DFT results

tetragonal Pd₈W (#139) by r2SCAN → electronic DOS in a window of about ±0.4 eV centered on the Fermi energy 0.755 states/eV per atom
tetragonal Nb₃Si₂ (#127), point defect Ge(Si), substituted fraction x = 1/12 by r²SCAN-L → electronic DOS in a window of about ±0.4 eV centered on the Fermi energy 0.575 states/eV per atom
tetragonal In₂Zr₉Mg (#123), point defect Al(Mg), substituted fraction x = 1/4 by r2SCAN → electronic DOS in a window of about ±0.4 eV centered on the Fermi energy 0.879 states/eV per atom
1T-tantalum disulphide (#164), point defect I(S), 5.56% I-doped by HSEsol+SOC → electronic DOS in a window of about ±0.4 eV centered on the Fermi energy 0.218 states/eV per atom
tetragonal AlPd₆Ta (#123) by PBEsol → electronic DOS in a window of about ±0.4 eV centered on the Fermi energy 0.212 states/eV per atom
A15 Cr3Rh (Pm-3n), Y substituting for Rh, 12.5% Y by mBEEF → electronic DOS in a window of about ±0.4 eV centered on the Fermi energy 1.192 states/eV per atom
tetragonal Co₈Rh (#139) by r2SCAN → electronic DOS in a window of about ±0.4 eV centered on the Fermi energy 0.801 states/eV per atom, spin polarization near the Fermi level -66.83 %, maximum local spin moment 1.911 Bohr magnetons
orthorhombic AlFe₂Zr (#71) by PBEsol → electronic DOS in a window of about ±0.4 eV centered on the Fermi energy 1.020 states/eV per atom, spin polarization near the Fermi level -45.14 %, G_VRH 96.59 GPa, modulus of elasticity (Hill average) 245.4 GPa, maximum local spin moment 0.488 Bohr magnetons, Poisson's ratio (Voigt–Reuss–Hill average) 0.271
tetragonal AlFeRu₂ (#123), point defect Fe(Al)×, calculated in a cell of 32 atoms by r2SCAN → electronic DOS in a window of about ±0.4 eV centered on the Fermi energy 0.619 states/eV per atom, spin polarization near the Fermi level 27.42 %, total spin magnetic moment of the cell 30.05 Bohr magnetons, maximum local spin moment 3.244 Bohr magnetons
Ti4Si3Ge (P2/m) by PBEsol → electronic DOS in a window of about ±0.4 eV centered on the Fermi energy 0.581 states/eV per atom
FeB-type titanium monosilicide, point defect Ag(Ti), substituted fraction x = 1/16 by r2SCAN → electronic DOS in a window of about ±0.4 eV centered on the Fermi energy 0.431 states/eV per atom
triclinic Si₃C (#2) by r2SCAN → electronic DOS in a window of about ±0.4 eV centered on the Fermi energy 0.190 states/eV per atom
tetragonal Ta₂Sr₃O₇ (#139) by PBEsol → electronic DOS in a window of about ±0.4 eV centered on the Fermi energy 0.217 states/eV per atom
triclinic Cu₄Pt₇ (#2) by PBEsol → electronic DOS in a window of about ±0.4 eV centered on the Fermi energy 0.909 states/eV per atom
monoclinic MoTa₄SSe₉ (#8), point defect Sb(Se) (site 9 of 9), substituted fraction x = 1/27 by OFR2 → electronic DOS in a window of about ±0.4 eV centered on the Fermi energy 0.652 states/eV per atom
tetragonal Ta₈Sc (#139) by HSE06 → electronic DOS in a window of about ±0.4 eV centered on the Fermi energy 1.114 states/eV per atom
C15 Co₂Ti by r²SCAN+rVV10 → electronic DOS in a window of about ±0.4 eV centered on the Fermi energy 1.324 states/eV per atom
cubic Co₂Pu (#227), point defect Ru(Co), 6.25% Ru-doped by r2SCAN → electronic DOS in a window of about ±0.4 eV centered on the Fermi energy 1.427 states/eV per atom, spin polarization near the Fermi level 25.40 %, total spin magnetic moment of the cell 48.91 Bohr magnetons, maximum local spin moment 4.422 Bohr magnetons
Ca5Sb3 (P63/mcm) by HSE12s → electronic DOS in a window of about ±0.4 eV centered on the Fermi energy 0.234 states/eV per atom
tetragonal SnAgY₂ (#123), point defect V(Y)×, calculated in a cell of 32 atoms by r2SCAN → electronic DOS in a window of about ±0.4 eV centered on the Fermi energy 0.655 states/eV per atom
tetragonal MgLa₂CBi (#123), point defect V(Mg)×, calculated in a cell of 40 atoms by r2SCAN (remark: doubtful) → electronic DOS in a window of about ±0.4 eV centered on the Fermi energy 0.364 states/eV per atom
trigonal Pd₂HfP₂ (#164) by r2SCAN → electronic DOS in a window of about ±0.4 eV centered on the Fermi energy 0.537 states/eV per atom
NiB (Cmcm), O substituting for B, 12.5% O by r2SCAN → electronic DOS in a window of about ±0.4 eV centered on the Fermi energy 0.366 states/eV per atom
tetragonal ZnRuHf₂ (#123), point defect V(Ru)×, calculated in a cell of 32 atoms by PBEsol → electronic DOS in a window of about ±0.4 eV centered on the Fermi energy 0.492 states/eV per atom